When cobalt monoboride (P-6m2, No. 187) (fixed RuB cell) is calculated with DFT-LDA, the magnetization M is 0.00 μB/atom.

When IrRuW2 (I4/mmm, No. 139) is calculated with HSE, the single-crystal elastic constant C13 is 246.9 GPa, the single-crystal elastic constant C33 is 600.0 GPa, the single-crystal elastic constant C44 is 216.9 GPa, the νH is 0.284, the speed of sound (longitudinal, polycrystalline) is 5.655 km/s and the shear sound speed (polycrystalline) is 3.107 km/s.